Computed values

We ran DFT (r2SCAN) on Al2Zn3Mg2(1 0 0) surface in #12 (9.1 Å thick) and found that its surface energy is 0.69 J/m².